Calculated properties

scheelite-type CrSrO4, (112) slab, no spin; r2SCAN; E_surf: 0.51 J/m²
Pd3S8 in R-3, (6-2-45) surface; RPBE (remark: perhaps lowered by a distortion); E_surf: 0.10 J/m²
In9Mg2Sr3 in Immm, No. 71, (121) slab; r2SCAN; E_surf: 0.67 J/m²
Sn4TiO10 in P-1, No. 2, (012) slab; r2SCAN; E_surf: 1.34 J/m²
Hf3SrN4 in R-3m, No. 166, (0001) slab, another cut; r2SCAN; E_surf: 1.83 J/m²
Mn3Mo3B8 in Pmm2, No. 25, (111) slab; r2SCAN; E_surf: 2.15 J/m²
Cu3Pd2Pr in Imm2, No. 44, (110) slab; r2SCAN; E_surf: 1.43 J/m²
ordered FeGe0.5Si0.5 in P4/mmm, No. 123, (110) slab, no spin; r2SCAN; E_surf: 1.39 J/m²
Au3AgS2 in R-3m, No. 166, (20-25) slab; r2SCAN; E_surf: 0.42 J/m²
Pb3Th5 in P63/mcm, No. 193, (10-12) slab; r2SCAN; E_surf: 1.09 J/m²
monoclinic ZnAs2, (210) slab; r2SCAN; E_surf: 0.51 J/m²
Pt2YGe in Pnma, No. 62, (201) slab; r2SCAN+rVV10; E_surf: 1.53 J/m²
InDy2Ge2 in P4/mbm, No. 127, (221) slab; r2SCAN; E_surf: 0.98 J/m²
Cd8HgMg7Te4Se12 in P1, No. 1, (12-1) slab; r2SCAN; E_surf: 0.38 J/m²
Mn3TeO6 in R-3, No. 148, (11-23) slab; r2SCAN+U (remark: may be polar); E_surf: 0.95 J/m²
AlCo14 in P42/mnm, No. 136, (111) slab; r2SCAN; E_surf: 2.40 J/m²